DFT results

crystal; space group; theory; remark; formation energy per atom [eV atom⁻¹]
F2 O1 Pb2; P4_2/nmc, tetragonal; r²SCAN+rVV10; -; -2.1
In7 Te4 Tl1; Cm, monoclinic; DFT (PBEsol); -; -0.2
Ag1 Al1 O8 S2; C2/m, monoclinic; DFT (r2SCAN); -; -1.8
Eu1 Se2; Immm, orthorhombic; SOGGA; doubtful: it includes the strain energy of another functional's geometry; -1.3
Al3 As2 Ga1 P2; P-1, triclinic; r²SCAN+D4; -; -0.3
Ag7 In6; R-3m, rhombohedral; hybrid DFT (HSE06); doubtful: it includes the strain energy of another functional's geometry; 0.0
Hg1 Sb4 Sn2 Zn1; Ama2, orthorhombic; DFT (r2SCAN); -; 0.0
SrPdSb; P-6m2; r²SCAN+D3(BJ)-ATM+SOC; doubtful: it includes the strain energy of another functional's geometry; -1.0
BiSb3S2Se2Te2; Pm; rev-vdW-DF2; -; -0.3
As2 Ba3 Ca3 P4; P-62m, hexagonal; r²SCAN+SOC; -; -1.3
Mg6 O8 Ti1; Fm-3m, cubic; DFT (LDA); doubtful: it includes the strain energy of another functional's geometry; -2.9
Cl1 H1 Lu1; R-3m, rhombohedral; optPBE-vdW; -; -1.5
Hf3 Se8 Ta1; P2/m, monoclinic; MS-B86bl; doubtful: it includes the strain energy of another functional's geometry; -1.1
Fe4 Mn1 Ni15; P4/mmm, tetragonal; DFT (PBEsol); -; -0.1
Ag2HgGeS2Te2; C2; DFT (LDA); doubtful: it includes the strain energy of another functional's geometry; -0.2
Al12 Ir1 Rh3; Imm2, orthorhombic; PET-MAD-S 1.6 (machine-learned potential); -; -0.7